r2SCAN on r2SCAN+rVV10 geometries predicts that a surface Zn atom (bonded to 3 O, and to N of the adsorbate; 1.6 Å below the adsorbate-free surface's top heavy atom) beside intact adsorbed In(NMe2)3 on clean amorphous InGaZnO₄ surface (at a coverage of 0.86/nm²) (remark: one small patch, and a learned potential made the glass) has a net Bader charge of the zinc atom in the ground state of 1.24 e and a final-state partial charge on Zn from Bader analysis, including the charge of the core hole of 1.81 e.
DFT-r2SCAN gives Li on Zn's site next to a vacancy of O in wurtzite ZnO in P63mc (charge -1) (remark: the vacancy's electrons may be shared out unevenly) a ⟨q_Bader⟩ over 3 Zn atoms at 2.3 Å from the defect centre of 0.87 e, a ⟨q_Bader⟩ over 3 O atoms at 2.4 Å from the defect centre of -1.31 e, a Q_O (Bader, single atom at r = 3.0 Å from the defect centre) of -1.27 e, a Q_Zn (Bader, single atom at r = 3.3 Å from the defect centre) of 1.26 e, a ⟨q_Bader⟩ over 4 O atoms at 3.3 Å from the defect centre of -1.27 e and a ⟨q_Bader⟩ over 2 Zn atoms at 3.7 Å from the defect centre of 1.27 e.